We ran PBE+D3(BJ) on Sn2TiSe6 (C2/m, #12) and found that its average layer spacing d_avg is 5.837 Å.
We ran PBE+D3(BJ) on ZrVS2Se2 (Pm) and found that its average layer spacing d_avg is 5.772 Å.
When SnGeSSe (P21/m) is calculated with rev-vdW-DF2, the average layer spacing d_avg is 11.29 Å.
We ran PBE+D3(BJ) on CoFeO4 (P2/m, #10) and found that its average layer spacing d_avg is 4.525 Å.